DFT results

According to PBE, ordered Ga$_{0.8}$Al$_{0.2}$As in #8 (uniaxial strain ε = -2% along [010]) has a longest distance from Al to its first shell of neighbours of 2.483 Å and a mean transverse strain of 0.451 %.
At the PBE level, MnAl6 in Cmcm (+1.5% biaxial strain in the (001) plane) shows a longest distance from Al to its first shell of neighbours of 3.025 Å and a strain normal to the (001) plane of -1.038 %.
According to PBEsol, Al$_{3}$GaAsSb$_{3}$ in #8 (biaxially strained by +1% in the (100) plane) has a longest distance from Al to its first shell of neighbours of 2.726 Å and a strain normal to the (100) plane of -0.537 %.
According to PBEsol, AlNi$_{2}$As in #26 (biaxially strained by +2% in the (100) plane) has a longest distance from Al to its first shell of neighbours of 2.517 Å and a strain normal to the (100) plane of -2.323 %.
At the PBEsol level, AlInGa4P4As2 in Cm (-2% biaxial strain in the (100) plane) shows a longest distance from Al to its first shell of neighbours of 2.433 Å and a strain normal to the (100) plane of 1.049 %.
According to PBEsol, In₄AlGaAs₂Sb₄ in Cm, no. 8 (-0.5% isotropic strain within the (010) plane) has a longest distance from Al to its first shell of neighbours of 2.660 Å and a strain normal to the (010) plane of 0.344 %.
According to PBEsol, Al$_{5}$Ni$_{2}$CoPt$_{2}$ in #12 (uniaxial strain ε = -0.8% along [010]) has a longest distance from Al to its first shell of neighbours of 3.138 Å and a mean transverse strain of 0.314 %.
According to PBEsol, Al$_{4}$Ni$_{3}$ in #12 (uniaxial strain ε = +0.5% along [010]) has a longest distance from Al to its first shell of neighbours of 2.495 Å.